Cs2TeBr4Cl2 (I4/mmm) / r²SCAN+rVV10 / Cs 5p electron count per atom (filled states): 6.0 / cesium 5p band centre (filled states only, valence band top at zero): -6.97 eV / Te 5s electron count per atom (filled states): 2.0 / tellurium 5s band centre (filled states only, valence band top at zero): -10.82 eV / Te 5p electron count per atom (filled states): 2.8 / Br 4p electron count per atom (filled states): 5.4
cubic cesium sodium lanthanum bromide / r²SCAN+rVV10 / Cs 5p electron count per atom (filled states): 6.0 / cesium 5p band centre (filled states only, valence band top at zero): -6.65 eV / La 5d electron count per atom (filled states): 1.7 / La 4f electron count per atom (filled states): 0.2 / lanthanum 4f band centre (filled states only, valence band top at zero): -0.60 eV / Br 4p electron count per atom (filled states): 5.6
CaLaNi4Ge2 (P-6m2) / r²SCAN / average Bader volume per Ca atom: 14.4 Å³ / average Bader volume per La atom: 22.8 Å³ / average Bader volume per Ni atom: 16.0 Å³ / average Bader volume per Ge atom: 20.3 Å³
Zr2Pt2AlBi (I-42d) / r²SCAN / conduction-band effective mass: 0.85 m_e
La6RuRh (R-3) / r²SCAN / La 5d electron count per atom (filled states): 2.1 / occupied La 5d band center relative to the Fermi level: -1.48 eV / La 4f electron count per atom (filled states): 0.1 / occupied La 4f band center relative to the Fermi level: -1.74 eV / Ru 4d electron count per atom (filled states): 7.4 / occupied Ru 4d band center relative to the Fermi level: -2.32 eV
Rb2Ga2O(OH)6 (Aea2) / r²SCAN / valence-band separation E_v1 − E_v2: 0.00 eV
C7H6CuIN4 (C2) / r²SCAN+rVV10 / computed E_g (direct): 1.75 eV / computed fundamental gap including spin–orbit effects: 1.64 eV
ZnTeO3 (Pbca) / r²SCAN shifted to the HSE06 gap / direct absorption onset at α = 1 μm⁻¹: 4.93 eV / computed energy difference ΔE (absorption onset minus band gap): 0.02 eV / direct absorption onset at α = 10 μm⁻¹: 5.07 eV / absorption coefficient at 589 nm from direct transitions: 0.00 per μm / maximum theoretical PV efficiency for a 0.5-micrometer-thick absorber (direct absorption only): 0.0 %
C6H5BrN2O2 (Pna21) / r²SCAN+rVV10 / electron effective mass along [100]: 8.0 m_e / electron effective mass along the c axis: 24 m_e / m_e* along b: 25 m_e
SrCoGa (P4/nmm) / r²SCAN+rVV10 / average Bader charge of Sr: 1.24 e / average Bader charge of Co: -0.39 e / average Bader charge of Ga: -0.85 e
Y2Pt5Cu5 (Pmmm) / r²SCAN / unscreened plasma energy of the conduction electrons: 4.17 eV / lowest of the three principal unscreened plasma energies: 3.54 eV / quasi-static Q_LSPR (−ε_1/ε_2) at 633 nm: 0.16 / opaque-surface solar absorptance α_sol: 37 % / luminous transmittance T_lum for a 10 nm thin film: 19 % / hyperbolic bandwidth: 0.00 eV
ZrBe5 (P6/mmm) / r²SCAN / interband contribution to ε_2 at 0.5 eV: 45 / interband contribution to ε_2 at 0.75 eV: 32 / interband contribution to ε_2 at 1 eV: 28 / interband contribution to ε_2 at 1.25 eV: 23 / interband contribution to ε_2 at 1.5 eV: 19 / interband contribution to ε_2 at 2 eV: 18